First-principles data

1. ScRh3B2 [P6/mmm], neutral V_B defect, 36-atom simulation cell, with respect to the elemental phases: BEEF-vdW (remark: doubtful: it includes the strain energy of another functional's geometry) ΔEf 0.3 eV
2. Ba4ScNb3O12 [Im-3m], neutral O_i defect, 40-atom simulation cell, with respect to the elemental phases: HSE06 hybrid DFT (remark: doubtful: it includes the strain energy of another functional's geometry) ΔEf -1.4 eV
3. Nb2MoGa2 [P4/mbm], neutral H_i defect, 30-atom simulation cell, with respect to the elemental phases: r2SCAN meta-GGA ΔEf -0.4 eV
4. Y3NiIn5 [P31m], neutral V_Y defect, 27-atom simulation cell, with respect to the elemental phases: PET-MAD-S 1.6 (machine-learned potential) ΔEf 3.0 eV
5. CaPdAu [C2/m], neutral Ca vacancy, 36-atom cell, from the pure elements: r2SCAN meta-GGA ΔEf 1.4 eV
6. Ge9Si5 [Cm], neutral Si_i defect, silicon-rich, 42 atoms/cell: r2SCAN meta-GGA ΔEf 4.6 eV
7. TaNb3W3Mo [R3m], neutral Nb vacancy (next to 3 Mo, 6 Nb, 1 Ta and 4 W), 32-atom cell, from the pure elements: HSE06 hybrid DFT (remark: doubtful: it includes the strain energy of another functional's geometry) ΔEf 4.3 eV
8. Zn3AsBr2I [Pm], neutral I_i defect, 28-atom simulation cell, with respect to the elemental phases: SevenNet-l3i5 (machine-learned potential) ΔEf 0.5 eV